Computed values

| crystal | symmetry | case | experiment | method | remark | result |
|---|---|---|---|---|---|---|
| TiPt4 | Imma | (001) surface, 14.0 Å film | - | vdW-DF-cx | doubtful: it includes the strain energy of another functional's geometry | surface formation energy 2.42 J m⁻² |
| Sb2S3 | - | sheet | - | DFT (r2SCAN) | - | conduction band minimum below the vacuum level 4.08 eV |
| Mg2Rh2Zn | P4/mbm | - | - | PET-OMat-S (machine-learned potential) | without LO-TO splitting | ω_max(Γ) 304 cm-1 |
| CaCu4P2 | P2/m | - | - | DFT (PBEsol) | - | D(E) averaged from about 0.4 eV below to about 0.4 eV above E_F 0.259 states/eV per atom |
| orthorhombic CaTiO3 | Pnma | - | band gap 3.6 eV (orthorhombic) | hybrid DFT (HSE06) | - | computed widest gap in the density of states around E_F 3.946 eV; computed electronic gap between occupied and empty levels 3.946 eV |
| BaZn2Sb2 | P-3m1 | - | - | DFT (r2SCAN) | - | atomic volume 29.1 Å³ per atom |
| Au4InSn2(010) slab | Pbam | thickness t = 15.6 Å | - | DFT (LDA) | - | D(E) averaged from about 0.2 eV below to about 0.2 eV above E_F 0.348 states/eV per atom |
| BiSbTe3 | Pmn21 | isolated sheet, 2 ML | - | DFT (LDA) | doubtful | harmonic mean of the directional hole effective masses 0.491 m₀ |
| Ni4Cu4Zn | I4/mmm | - | - | DFT (PBEsol) | - | computed bandgap 0.00 eV |
| Cd5STe4 | Cm | substitutional P impurity at the Te site (site 4 of 4), 1 out of 12 | - | DFT (r2SCAN) | - | cell parameter a 14.94 angstrom; unit cell dimension b 4.491 angstrom; c-axis length 11.05 angstrom; average of the 4 shortest interatomic distances from the doping site 2.511 angstrom; relative variation of the volume per atom -2.270 % |
| MgCd2HgTe4(11-20) slab | R3m | thickness t = 9.2 Å | - | HISS | - | computed bandgap 2.34 eV |
| Au2AgIn | I-4m2 | - | - | hybrid DFT (HSE06) | doubtful: it includes the strain energy of another functional's geometry | enthalpy of formation -0.16 eV per atom |